DFT results

Formula	Functional	Remark	Enthalpy change from the separated reactants to the singlet activated complex at 298 K [kJ/mol]
WCl₆ + AlH₃ → WHCl₅ + AlH₂Cl (gas-phase ligand exchange)	PW6B95-D3(BJ)//ωB97X-D3(BJ)	not checked against measurements; part of the path wasn't followed, so the barrier may be higher	5.5